Formula & Case & Functional & Remark & Result \\
\hline
Ruddlesden-Popper Ca2TiO4 & (001) film at -2% biaxial strain, space group Pbca, the ideal Ruddlesden-Popper cell's axes a ≤ b & DFT-PBEsol & the same calculation in r2SCAN+rVV10 missed its lab check; r2SCAN+rVV10 missed a lab check of how strain shifts anatase's soft mode & soft-mode frequency (E ∥ a) 109 cm⁻¹; wavenumber of the soft transverse optical phonon polarised along b 109 cm⁻¹; c-axis soft-mode frequency 301 cm⁻¹; Δε$_{soft}$/ε$_{ion}$ along a 0.32; proportion of the ionic dielectric response along b arising from the soft phonon 0.32; soft-mode fraction of the ionic dielectric constant along c 0.12 \\
2H-stacked MoSe$_2$ (P63/mmc) in which niobium substitutes for 3.12% of the molybdenum atoms (impurity density 5.0×10²⁰ cm⁻³) & neutral dopants periodically arranged in the layered bulk, cell fixed to the undoped r2SCAN+rVV10 one, spin-orbit interaction omitted & TASK on r²SCAN+rVV10 geometries & not checked against measurements & energy of the conduction valley at 0.25 of the way from K to H relative to the band edge (undoped host) 0.033 eV; change on doping in the energy of the conduction valley at 0.25 of the way from K to H relative to the band edge 0.006 eV; depth of the valence valley at K below the valence band edge (undoped host) 0.330 eV; change on doping in the depth of the valence valley at K below the valence band edge -0.058 eV \\
clean a-InGaZnO$_4$ slab & O atom (bonded to H and O, and to Zn of the surface; donating an H bond to O) of intact adsorbed H2O2, adsorbate coverage of 0.86 per nm² & r²SCAN ΔSCF on r²SCAN+rVV10 geometries & its lab check passed, but had no case like this; one small patch, and a learned potential made the glass; at best metastable, as a reacted form is lower; less sure, as electrons probably drifted into a level that the hole pulls down & binding energy E$_b$ of the oxygen 1s level with respect to the vacuum level of the surface without adsorbates (calibrated to one measured line) 539.50 eV; ΔE$_B$(O 1s) relative to the substrate line 3.46 eV; final-state relaxation term in BE(O 1s) − BE(substrate O 1s) 1.24 eV \\
gas-phase dissociative electron attachment e⁻ + YH(NHMe)2 → Y(NHMe)2⁻ + H & - & PBE0-D3(BJ)//ωB97X-D3(BJ) & not checked against measurements & minimum energy thermochemically required for the reaction at 0 K 2.22 eV \\
amorphous form of Ga$_2$O$_3$ & O atom (bonded to 3 Ga at 1.88 to 1.91 Å), pristine structure from quench run 4 & HSE06 on r²SCAN geometries & such values missed their lab check; a learned potential made the glass & C_Q(¹⁷O) 6.23 MHz \\
amorphous multicomponent oxide with In, Ga and Zn cations in a mole ratio of 1:3:2 & O atom (neighbours Ga at 1.82 Å (which has 4 O), Zn at 1.87 Å (4 O), Ga at 1.88 Å (3 O); 3.06 Å from the defect) at an O vacancy (charge 0; the missing O was bonded to 3 Ga; nearest metals Ga at 1.4 Å, Ga at 1.7 Å, Ga at 1.9 Å, Zn at 3.5 Å and Zn at 3.5 Å) & DFT-r2SCAN & not checked against measurements; a learned potential made the glass; with the core hole its sign may differ & initial-state chemical shift of the O 1s binding energy from its mean in the defect-free film -0.17 eV; defect-induced initial-state shift in the O 1s binding energy of the same atom -0.37 eV \\
gas-phase dissociative electron attachment e⁻ + InMe2(NHMe) → InMe2 + NHMe⁻ & - & B2GP-PLYP-D3(BJ)//ωB97X-D3(BJ) & not checked against measurements & minimum energy thermochemically required for the reaction at 0 K 2.58 eV \\
germanium (100) surface, initially bare with p(2×2) buckled dimers, with 12.5 × 10¹⁴ O atoms/cm² adsorbed & reaction 1/2 O2(g) → O(surface), periodic surface cell, 1.28 nm² in area & HSE06//r²SCAN+rVV10 & r2SCAN+rVV10 missed its lab check on metals; a rebuilt layer, which a real surface needn't reach & average ΔE of reaction over the coverage range from zero to the present coverage -2.63 eV; mean ΔE$_{rxn}$ from 9.4 nm⁻² up to this coverage -2.61 eV \\